Simulation summary

Crystal	Space group	Case	Theory	Computed electronic band gap [eV]
Cd2CsBO3BrCl	#146	-	LDA	2.41
Cu3Ba2O5	#65	-	HISS	0.00
AgYSSe	#35	-	CAM-B3LYP	4.59
ordered In0.5Ga0.25Al0.25N	#111	biaxial ε∥ = -3%, (001) plane	revTPSS	0.69
PdRuO2	#166	-	HSE06	0.00
InB3N4	#215	under 6 GPa	HSE06	4.68
TlKS3	#36	+1.12% shear, axes [001] and [010]	r2SCAN	1.15
InCu2LaO4	#164	-	HSE06	1.61